DFT results

Au3 In2 Sb1(010) (Cmcm, #63), 11.1 Å thick | MGGAC | work function 4.42 eV
EuFe2P2 (I4/mmm), (101) surface, 3.5 Å film | PBEsol | surface energy 1.96 J/m²
Cl1 Cs1 F2 (R-3m, #166) | WC | theoretical widest gap near the Fermi level 3.560 eV | theoretical gap between filled and empty levels 3.560 eV
MgAgBi (F-43m) | PET-OMat-S (machine-learned potential) | volume 25.5 Å³ per atom